Pb4 S2 Se3 Sn2 Te1 (C2, #5)
functional: HSE12
remark: doubtful: the cell and its end members may not have kept one structure
excess enthalpy over a mechanical mixture of Imm2 Pb2SnSSe2 and Imm2 Pb2SnSTe2: 6.435 meV/atom

Pb4 S2 Se1 Sn2 Te3 (C2, #5)
functional: AM05
remark: doubtful: the cell and its end members may not have kept one structure
excess enthalpy over a mechanical mixture of Imm2 Pb2SnSSe2 and Imm2 Pb2SnSTe2: 7.735 meV/atom